Calculated properties

Pb₇S₃SeTe₃ in R3m, -4.5% biaxial strain in the (10-10) plane, other dimensions held | DFT (r2SCAN) | mean nearest-neighbour distance 2.979 Å | minimum first-shell distance around S 2.884 Å | longest S bond length in the first coordination shell 2.999 Å
Cu₄NiCo₂ in P1, on the lattice of Co2PtCu4 | DFT (r2SCAN) | mean nearest-neighbour distance 2.520 Å | avg. NN distance at the Ni site (12 neighbors) 2.570 Å
In₄AsSb₃ in I4̄2m, on the lattice of Ga4AsSb3 | DFT (r2SCAN) | mean nearest-neighbour distance 2.548 Å | avg. NN distance at the In site (4 neighbors) 2.607 Å
8H-SiC in P6₃mc, +5.4% shear strain between [11-20] and [1-100] | hybrid DFT (HSE06) | mean nearest-neighbour distance 1.864 Å | minimum first-shell distance around C 1.863 Å | longest C bond length in the first coordination shell 1.902 Å
montroydite (HgO) in Pnma, -2.4% uniaxial strain along [010], other dimensions held | r2SCAN+D3(BJ) | mean nearest-neighbour distance 2.061 Å | minimum first-shell distance around O 2.061 Å | longest O bond length in the first coordination shell 2.069 Å
Cd₂Ag₂ScLaAs₄ in P3m1, on the lattice of LaScAg2Cd2P4 | hybrid DFT (HSE06) | mean nearest-neighbour distance 2.674 Å | avg. NN distance at the As site (7 neighbors) 2.754 Å
Os₂La in Fd3̄m, on the lattice of UOs2 | DFT (PBEsol) | mean nearest-neighbour distance 2.782 Å | avg. NN distance at the La site (16 neighbors) 3.118 Å
C₁₀H₁₈Br₂N₄S₂Sn in P1̄, +2.4% uniaxial strain along [010], other dimensions held | r2SCAN+D3(BJ) | mean nearest-neighbour distance 1.215 Å
CdMoF6 in R-3, on the lattice of MgMoF6 | DFT (PBEsol) | mean nearest-neighbour distance 1.984 Å | avg. NN distance at the Cd site (6 neighbors) 2.216 Å
corundum-type In₂O₃ in R3̄c, +1.5% shear strain between [0001] and [1-100] | hybrid DFT (HSE06) | mean nearest-neighbour distance 2.125 Å | minimum first-shell distance around O 2.122 Å | longest O bond length in the first coordination shell 2.272 Å
AlZn₃Ba₄ in Pmm2, +0.75% shear strain between [100] and [001] | DFT (r2SCAN) | mean nearest-neighbour distance 2.953 Å | minimum first-shell distance around Zn 2.483 Å | longest Zn bond length in the first coordination shell 2.499 Å
Cd5S4Se in R3m, +1% biaxial strain in the (0001) plane, other dimensions held | DFT (r2SCAN) | mean nearest-neighbour distance 2.571 Å | minimum first-shell distance around S 2.557 Å | longest S bond length in the first coordination shell 2.577 Å